Calculated properties

| Formula | Symmetry | System | Theory | Result |
|---|---|---|---|---|
| Na2GeO2 | C2/c | - | MACE-MPA-0 (machine-learned potential) | lowest q = 0 optical phonon frequency ν_opt (minus sign if imaginary) -109.6 1/cm |
| TiHfPb2O6 | P4mm | - | DFT-PBE | lowest q = 0 optical phonon frequency ν_opt (minus sign if imaginary) -63.06 1/cm; mean clamped-ion dielectric constant 6.447; mean long-wavelength refractive index 2.539; Δn (ne − no) -0.095 |
| CoFe | P-6m2 | -1.5% biaxial strain in the (0001) plane, other dimensions held | MEAM (force field) | lowest q = 0 optical phonon frequency ν_opt (minus sign if imaginary) 151.6 1/cm |
| delta-TiN | - | biaxial ε∥ = +2%, (001) plane | DFT (LDA) | lowest q = 0 optical phonon frequency ν_opt (minus sign if imaginary) 490.3 1/cm |